{"formula": "amorphous Al3O3N", "case": "reaction Al-O + NH3 → Al-NH2 + H-O of one molecule with one Al-O bond, at one 1.77 Å bond picked as typical, with the attacked Al bonded to 3 O and 1 N, and the leaving O to 3 Al at angles of 112° and 114° to the bond", "xc": "transition-state theory on r2SCAN+rVV10", "remark": "not checked against measurements; a learned potential made the glass; other bonds change too; the search is unsure in glasses with a metal; the attacked bond doesn't fully break; a higher saddle may lie on the way; no tunnelling or back reaction", "common logarithm of the rate per bond in s⁻¹ at sorption equilibrium with 1 bar of gas at 400 °C": -20.3, "common logarithm of the rate per bond in s⁻¹ at sorption equilibrium with 1 bar of gas at 900 °C": -9.6}
{"formula": "glassy GeSe2", "case": "reaction Se-Se + HBr → Se-Br + H-Se of one molecule with one Se-Se bond, at one typical 2.35 Å bond, attacked Se bonded to 1 Se and 1 Ge, leaving Se bonded to 1 Se and 1 Ge at 91° to the bond", "xc": "transition-state theory on r2SCAN+rVV10", "remark": "not checked against measurements; a learned potential made the glass; may be several orders of magnitude too high; includes a lasting rearrangement of the glass; no tunnelling or back reaction", "common logarithm of the rate per bond in s⁻¹ at sorption equilibrium with 1 bar of gas at 25 °C": -12.5}
{"formula": "glassy GeS2", "case": "reaction S-S + NH3 → S-NH2 + H-S of one molecule with one S-S bond, at one 2.05 Å bond picked for a low transition state and for a low product, with the attacked S bonded to 1 S and 1 Ge, and the leaving S to 1 S and 1 Ge at an angle of 104° to the bond", "xc": "transition-state theory on r2SCAN+rVV10", "remark": "not checked against measurements; a learned potential made the glass; other bonds change too; no tunnelling or back reaction", "common logarithm of the rate per bond in s⁻¹ at sorption equilibrium with 1 bar of gas at 400 °C": -1.9, "common logarithm of the rate per bond in s⁻¹ at sorption equilibrium with 1 bar of gas at 900 °C": 2.5}